First-principles data

NaBGeO$_4$(100) slab in I$\bar{4}$, No. 82, 12.1-Å-thick slab / HSE06 hybrid DFT / calculated smallest direct gap: 3.994 eV